{"formula": "ZnBeSiO4", "sg": "R3", "case": "In on Be's site", "xc": "the study of a defect in HSE06 (with r²SCAN's lattice and size correction)", "EC − ED for In (HSE06) [eV]": 1.53, "defect acceptor charge transition level (CTL) relative to EV from the HSE06 hybrid functional [eV]": 4.58, "ionisation energy of the defect's deepest level with respect to the nearer band edge (HSE06) [eV]": 1.53}
{"formula": "Mg2ZnO3", "sg": "C2/m", "case": "In on Mg's site", "xc": "a hydrogen-like model (on r²SCAN+rVV10's band mass)", "remark": "a hydrogen-like estimate", "EC − ED for In (HSE06) [eV]": 0.03, "ionisation energy of the defect's deepest level with respect to the nearer band edge (HSE06) [eV]": 0.03}